Simulation summary

Q: What does DFT (r2SCAN) give for MoGa2 [I4/mmm]?
A: The density is 8.56 g/cm³, the cohesive energy is 3.68 eV/atom and the states at Fermi level is 0.68 per eV per atom.

Task: estimate the r²SCAN+rVV10 result for Li7CBr3 [#191].
Answer: volume 19.5 Å³ per atom

Task: estimate the the Bethe-Salpeter equation for an X-ray absorption spectrum (on r²SCAN's bands) result for NH4BF4 [#216].
Answer: cross-section at the first peak of the B K edge by the Bethe-Salpeter equation 12.769 Mb

Task: estimate the hybrid DFT (HSE06) result for La4C3 [#220].
Answer: calculated band gap 0.72 eV

Q: What does r²SCAN+U give for NaBaCo2O4 [I-4]?
A: The energy of formation is -1.74 eV per atom.

Task: estimate the r²SCAN+rVV10 result for Hf8TiSi7O32 [#121].
Answer: energy of formation -3.50 eV per atom

Task: estimate the DFT (r2SCAN) result for Cs2BiH [#62].
Answer: density 4.48 g/cm³ and energy above competing phases -16 meV/atom

Task: estimate the r²SCAN, from the optical spectrum result for ScPtGe [#62].
Answer: plasma energy of the free electrons 3.99 eV

Task: estimate the r²SCAN+rVV10 result for Ti2WS8 [Pm].
Answer: density 4.27 g/cm³, energy above competing phases 27 meV/atom and cohesive energy 4.96 eV/atom

Q: What does HSE06 with spin-orbit coupling give for PbBiO [P21/m]?
A: The band gap by HSE06 with spin-orbit coupling is 0.23 eV and the topological band gap by HSE06 is 0.23 eV.

Q: What does r²SCAN+D4 give for NbSeCl [#160]?
A: The net moment is 0.00 μB per atom.

Q: What does r²SCAN+rVV10 give for Hg3I [#65]?
A: The width of the clear window above the lowest plasmon is 0.00 eV, the width of the hyperbolic range of photon energy is 0.39 eV, the chroma C* is 5, the lightness L* is 76, the redness a* is -4 and the yellowness b* is 3.

Q: What does DFT (r2SCAN) give for KAuF2 [#166]?
A: The net moment is 0.00 μB per atom.

Task: estimate the r²SCAN+rVV10 result for CdGaSbSe [#160] (temperature: 300, grain: 50).
Answer: lattice thermal conductivity in its best direction at 300 K by the Boltzmann equation in r2SCAN 9.12 W/(m K), lattice thermal conductivity in its worst direction at 300 K by the Boltzmann equation in r2SCAN 7.46 W/(m K), ratio of the best direction's lattice thermal conductivity to the worst's at 300 K by the Boltzmann equation in r2SCAN 1.22, mean lattice thermal conductivity with one isotope of each element at 300 K by the Boltzmann equation in r2SCAN 8.73 W/(m K), mean width of the phonons, as a share of their frequency, at 300 K by the Boltzmann equation in r2SCAN 1.5 % and free path beyond which half of the heat is carried at 300 K by the Boltzmann equation in r2SCAN 96.7 nm

Task: estimate the DFT (r2SCAN) result for Hf2SiO6 [Imm2].
Answer: net moment 0.00 μB per atom

Task: estimate the r²SCAN, of the electrons alone, at long wavelengths result for CdI2-type GeI2 [P-3m1].
Answer: birefringence 0.588 and refractive index 2.712